Simulation summary

MACE-MPA-0 (machine-learned potential) run on Mg4MnRu3Al4 in Immm finished: bulk modulus = 80 GPa
DFT (PBEsol) run on orthorhombic Mn2Fe2In3Ga in Fmmm, No. 69 (remark: not the ground state) finished: bulk modulus = 96 GPa